Crystal & Space group & Case & Functional & Average volume per atom [Å^3/atom] \\
\hline
cubic La$_3$SnO & No. 221 & under biaxial strain of +1.6% in the (001) plane & SevenNet-0 (machine-learned potential) & 26.5 \\